As₂FeAlO₆ in R3m
functional: PET-OMat-S (machine-learned potential)
lowest optical phonon at the zone centre (negative if imaginary): 70.25 cm⁻¹

Pt₃NiAl₄ in R3
functional: r²SCAN
lowest optical phonon at the zone centre (negative if imaginary): 99.09 cm⁻¹

Ga₂NP in P-4m2
functional: PBEsol
shear modulus (Hill average): 66.68 GPa
Young's modulus (Hill average): 168.4 GPa
elastic constant C11: 220.8 GPa
elastic constant C12: 48.90 GPa
elastic constant C13: 87.72 GPa
elastic constant C33: 174.1 GPa

Sc₆InN₇ in R-3m, uniaxial strain ∥ [11-20]: +1.5%
functional: PET-OMat-S (machine-learned potential)
energy relative to the unstrained cell: 2.757 meV/atom
uniaxial stress, positive in tension: 4.943 GPa

2H-tin(IV) sulfide in P-3m1, +1% (0001) biaxial strain, out-of-plane dimension fixed
functional: PBE+D3(BJ)
lowest optical phonon at the zone centre (negative if imaginary): 195.7 cm⁻¹

HfTiGe₂O₈ in Cm
functional: MACE-MPA-0 (machine-learned potential)
formation energy: -2.57 eV/atom

Ge8S3Se4Te in Pm, +1.5% shear strain between [001] and [010]
functional: LDA
calculated band gap: 0.64 eV

CsCuO₂ in Cmcm, (001)-plane biaxial strain: +0.75%
functional: PBEsol
longest distance from O to its first shell of neighbours: 1.827 Å
strain normal to the (001) plane: -0.179 %

Mo₂Ru₃ in P-3m1, P = 10 GPa
functional: PBEsol
calculated band gap: 0.00 eV

ordered ZnS₀.₇₅Se₀.₂₅ in P3m1, P = 4.5 GPa
functional: CHGNet 0.3.0 (machine-learned potential)
lowest optical phonon at the zone centre (negative if imaginary): 39.06 cm⁻¹

ordered Sn₀.₂₅Ge₀.₆₂₅Si₀.₁₂₅ in P3m1
functional: PBEsol
formation energy: 0.08 eV/atom

ordered Ta₀.₅Nb₀.₅Al₃ in C2/m, (001)-plane biaxial strain: +3.6%
functional: PBEsol
lattice constant a: 9.691 Å
lattice constant b: 11.89 Å
lattice constant c: 7.562 Å
density: 5.498 g/cm³
mean distance to the nearest neighbour: 2.733 Å
shortest distance from Al to its first shell of neighbours: 2.727 Å

Tl2O, sheet, +3% biaxial strain in its plane
functional: PBE
ionization energy: 4.64 eV

Pb₂SnTiO₆ in P4mm
functional: PBEsol
bulk modulus: 121 GPa

AlB₇P₈ in P-6m2
functional: PBEsol+D3
calculated band gap: 0.00 eV

tungsten telluride, atomically thin sheet
functional: PET-OMat-S (machine-learned potential)
mean in-plane Young's modulus of the sheet: 80.08 N/m

Ti₂WMoAl₁₂ in P4/mmm
functional: PET-OMat-S (machine-learned potential)
lowest optical phonon at the zone centre (negative if imaginary): 72.27 cm⁻¹

ordered PtGe₀.₂₅Si₀.₇₅ in Pm, uniaxial strain ∥ [100]: -2.4%
functional: PBEsol
volume: 15.1 Å³/atom

hexagonal Pd2Ge in P-62m, +3% biaxial strain in the (0001) plane
functional: PBEsol
density of states within about 0.2 eV of the Fermi level: 0.243 states/eV per atom
energy relative to the unstrained cell: 5.714 meV/atom
mean in-plane stress, positive in tension: 2.256 GPa

Ti₂RuFe in P4/mmm
functional: MACE-MPA-0 (machine-learned potential)
elastic constant C44: 78.21 GPa
Poisson's ratio (Hill average): 0.272
longitudinal speed of sound in a polycrystal: 6.595 km/s
transverse speed of sound in a polycrystal: 3.693 km/s
elastic Debye temperature: 509.8 K

SrGa₂ZrO₆ in R32
functional: PBE
calculated band gap: 3.22 eV

CsCl-type LaZn in Pm-3m, -2% biaxial strain in the (111) plane
functional: PET-OMAD-S (machine-learned potential)
remark: without LO-TO splitting
highest zone-center phonon frequency: 133 cm-1

lithium tantalate in R-3c
functional: PBE
remark: doubtful
mean electron effective mass: 0.64 m_e

Ba₂TiPbO₆ in Amm2, uniaxial strain ∥ [100]: -1.5%
functional: PBE
calculated smallest direct gap: 1.563 eV

3R-gallium(II) selenide, (0001)-plane biaxial strain: +1.5%
functional: MACE-MPA-0+D3(BJ) (machine-learned potential)
remark: without LO-TO splitting
highest zone-center phonon frequency: 286 cm-1
expt.: unstrained GaSe (γ, R3m): highest zone-centre phonon = 307.4 cm⁻¹ (single crystal, 298 K, A1 mode, Raman scattering)

LiVSe₂ in R-3m, P = 4 GPa
functional: PBEsol
density of states at the Fermi level: 1.344 states/eV per atom
mean Fermi velocity: 0.910 10⁵ m/s
spin polarisation near the Fermi level: 98.99 %
largest spin moment on one atom: 1.810 μB

MgGeO₂ in P4/nmm
functional: LDA
formation energy: -1.79 eV/atom

AgGaSeS in I2₁2₁2₁, (001)-plane biaxial strain: -2%
functional: PET-MAD-S 1.6 (machine-learned potential)
volume: 22.8 Å³/atom

CdZnS2 in P-4m2, -3% biaxial strain in the (001) plane
functional: HSE06
calculated band gap: 2.10 eV

Ti₂Sn₃S₅Se₅ in P3m1, (0001)-plane biaxial strain: -1.5%
functional: PBE+D3(BJ)
strain normal to the (0001) plane: 1.091 %

Al₄P₃N in P-43m
functional: GFN1-xTB (tight binding)
volume: 19.2 Å³/atom

IrHf₂NbO₈ in Cmm2
functional: PBE0@PBE
calculated band gap: 2.86 eV